Computed values

DFT (LDA) gives GeSe [P6$_{3}$/mmc] a density of states within about 0.2 eV of the Fermi level of 0.167 states/eV per atom, a mean Fermi velocity of 7.181 10⁵ m/s, an energy relative to the Pnma structure of 55.62 meV/atom, a shear modulus (Hill average) of 33.11 GPa, a Young's modulus (Hill average) of 84.95 GPa and a Poisson's ratio (Hill average) of 0.283.

DFT-PBE predicts that MgCuPCl [P4/mmm] has a formation energy of -0.4 eV per atom.

HSE06@PBE gives Ge2SiN4 [Cc] a calculated smallest direct gap of 3.927 eV.

PW91 predicts that Cd4SSeTe2 [Pm] (remark: doubtful: it includes the strain energy of another functional's geometry) has a formation energy of -0.5 eV per atom.